[MACE-MPA-0 (machine-learned potential)] Co2Pt3 in I4/mmm: formation energy from the elements = -0.09 eV per atom
[r²SCAN+SOC] monoclinic Zr3InC in C2/m, #12: formation energy from the elements = -0.65 eV per atom
[SG4] orthorhombic Hf3ZrTi4Ge4 in Amm2, #38 (remark: doubtful: it includes the strain energy of another functional's geometry): formation energy from the elements = -0.78 eV per atom
[HSE06] Co4PdAl5 in P4/mmm (remark: doubtful: it includes the strain energy of another functional's geometry): formation energy from the elements = -0.56 eV per atom
[PET-OMAD-S (machine-learned potential)] triclinic CsInBr3 in P-1, #2: formation energy from the elements = -1.33 eV per atom
[PBEsol] tetragonal Ca2TaNb3Ru6 in I4mm, #107: formation energy from the elements = -0.19 eV per atom
[LDA] Cr3Co5 in Cmmm (remark: doubtful: it includes the strain energy of another functional's geometry): formation energy from the elements = 0.25 eV per atom
[PET-OMAD-S (machine-learned potential)] triclinic Cu2Au3Sn in P1, #1: formation energy from the elements = -0.03 eV per atom
[PET-MAD-S 1.6 (machine-learned potential)] TiIrZn2 in F-43m: formation energy from the elements = -0.47 eV per atom
[SevenNet-0 (machine-learned potential)] KLiZnTe2 in C2/m: formation energy from the elements = -0.87 eV per atom
[BEEF-vdW] monoclinic La2CoSiGe in Cm, #8 (remark: doubtful: it includes the strain energy of another functional's geometry): formation energy from the elements = -0.63 eV per atom
[mBEEF] In3Ga3SeTe5 in Cm, sheet, 1 layer (remark: doubtful: it includes the strain energy of another functional's geometry): formation energy from the elements = -0.41 eV per atom
[r2SCAN] monoclinic CrCo5 in C2/m, #12 (remark: doubtful): formation energy from the elements = 0.17 eV per atom
[r2SCAN] NbAu4 in I4/mmm: formation energy from the elements = -0.10 eV per atom
[PET-OMat-S (machine-learned potential)] orthorhombic Zr2Pt2SiGe in Pmn21, #31: formation energy from the elements = -1.08 eV per atom
[LDA] monoclinic Hf4ZrS10 in C2/m, #12 (remark: doubtful: it includes the strain energy of another functional's geometry): formation energy from the elements = -1.78 eV per atom